Relaxed structures from a DFT study of the etch step (*Si)3Si(NH2) + HCl(g) → (*Si)2SiCl(NH2) + *SiH (HCl breaking the Si-Si back bond) on Si(111), with one H on each top Si atom

They can include metastable forms, forms that only their symmetry keeps from distorting, and reference structures, such as a clean host or a free molecule. Many lattices were held, and may come from another functional. Learned potentials proposed many of the starting structures, and made any amorphous part.

A slab (1 Cl, 20 H, 1 N and 54 Si atoms), relaxed in r2SCAN+rVV10 with the first 27 atoms held:
76
Lattice="11.531 0 0 -5.7655 9.9861 0 0 0 27.5" pbc="T T F"
H 1.922 1.11 6
H 5.765 1.11 6
H 9.609 1.11 6
H 0 4.438 6
H 3.844 4.438 6
H 7.687 4.438 6
H -1.922 7.767 6
H 1.922 7.767 6
H 5.766 7.767 6
Si 1.922 1.11 7.496
Si 5.765 1.11 7.496
Si 9.609 1.11 7.496
Si 0 4.438 7.496
Si 3.844 4.438 7.496
Si 7.687 4.438 7.496
Si -1.922 7.767 7.496
Si 1.922 7.767 7.496
Si 5.766 7.767 7.496
Si 0 0 8.28
Si 3.844 0 8.28
Si 7.687 0 8.28
Si -1.922 3.329 8.28
Si 1.922 3.329 8.28
Si 5.766 3.329 8.28
Si -3.844 6.657 8.28
Si 0 6.657 8.28
Si 3.844 6.657 8.28
Si -1.921 3.33 10.628
Si 1.92 3.328 10.626
Si 5.769 3.329 10.626
Si -3.844 6.656 10.63
Si 0.003 6.656 10.631
Si 3.845 6.659 10.63
Si -1.921 9.982 10.621
Si 1.925 9.985 10.629
Si 5.764 9.985 10.627
Si 0 2.218 11.412
Si 3.845 2.216 11.392
Si 7.69 2.218 11.413
Si -1.92 5.547 11.418
Si 1.929 5.544 11.419
Si 5.764 5.546 11.418
Si -3.842 8.878 11.408
Si 0.001 8.878 11.408
Si 3.845 8.876 11.425
Si 3.845 2.228 13.733
Si -0.002 2.219 13.762
Si 7.692 2.22 13.762
Si -1.919 5.554 13.771
Si 1.923 5.558 13.774
Si 5.772 5.561 13.773
Si -3.839 8.881 13.755
Si 0 8.881 13.755
Si 3.846 8.875 13.779
Si 1.929 1.116 14.51
Si 5.762 1.116 14.509
Si 9.611 1.11 14.533
Si 0.002 4.437 14.526
Si 3.849 4.442 14.524
Si 7.691 4.438 14.527
Si -1.919 7.776 14.524
Si 1.915 7.779 14.538
Si 5.779 7.781 14.539
H 1.94 1.123 16.007
H 5.751 1.123 16.006
H 9.611 1.12 16.027
H 0.005 4.43 16.023
H 7.687 4.431 16.024
H -1.919 7.781 16.019
H 1.882 7.784 16.028
H 5.812 7.788 16.028
N 3.854 4.447 16.305
H 3.041 3.992 16.717
H 4.676 4.005 16.711
H 3.848 5.835 17.177
Cl 3.849 6.877 18.059
